Computed values

Task: estimate the r²SCAN result for PbBi5 [P-62m] (at 1.5 GPa).
Answer: volume per atom 30 A^3/atom

Task: estimate the vdW-DF-cx result for CoNiSi4 [R-3m, #166] (-2.4% strain along [0001], no Poisson relaxation).
Answer: electronic density of states near the Fermi level (within about 0.4 eV) 0.207 states/eV per atom

Task: estimate the r²SCAN result for W3Co3SnGeSi2 [Pm, #6] (remark: doubtful: it includes the strain energy of another functional's geometry).
Answer: formation energy from the elements 0.1 eV per atom

Task: estimate the PET-OMat-S (machine-learned potential) result for Ba3ZrTi2O9 [Cmm2, #35] (at p = 10 GPa).
Answer: volume per atom 13 A^3/atom

Task: estimate the PBEsol+SOC result for LiAg2Al [Fm-3m, #225] (cell parameters taken from LiAg2In).
Answer: electronic density of states near the Fermi level (within about 0.2 eV) 0.293 states/eV per atom and average v_F 11.58 10⁵ m/s

Task: estimate the PET-OMAD-S (machine-learned potential) result for AlSc4N5 [R-3m].
Answer: G_H 154.5 GPa, Young's modulus (Voigt–Reuss–Hill average) 371.6 GPa, elastic stiffness c11 427.8 GPa, elastic stiffness c12 104.5 GPa, elastic stiffness c13 93.50 GPa and elastic stiffness c33 437.4 GPa

Q: What does PBEsol give for phenacite-type trigermanium tetranitride ((0001) plane strained biaxially by -1.5%)?
A: The frequency of the lowest Γ-point optical mode (negative values denote imaginary frequencies) is 104.0 cm⁻¹ and the average high-frequency dielectric constant is 5.114.

Q: What does PBEsol give for NaInClBr [P4mm]?
A: The average high-frequency dielectric constant is 4.943 and the n_∞ (orientational average) is 2.223.

Experiment gives NbO2 (rutile type, P42/mnm) at ambient pressure a density of 5.9 g/cm³. Experiment gives NbO2 (rutile, P42/mnm) at ambient pressure a = 4.846, c = 3.031 Å (high-temperature form).
Task: estimate the PBEsol result for rutile NbO2 [P42/mnm] (at 4 GPa).
Answer: a-axis length 4.902 Å, lattice parameter c 2.867 Å, ρ 6.021 g/cc, nearest-neighbor distance averaged over all atoms 1.999 Å and average distance from the Nb site to its 6 nearest neighbors 2.034 Å

Q: What does rev-vdW-DF2 give for Ge2Ti2Te5 [P-3m1, #164]?
A: The electronic density of states near the Fermi level (within about 0.2 eV) is 0.736 states/eV per atom.

Task: estimate the SevenNet-0 (machine-learned potential) result for hcp copper (remark: without LO-TO splitting).
Answer: highest Γ-point phonon frequency 237 cm⁻¹

Q: What does PBE give for LuScTa2O8 [C2, #5] ((001) plane strained biaxially by -3%, remaining dimensions unchanged)?
A: The theoretical smallest valence-to-conduction band gap at the same k-point is 3.930 eV.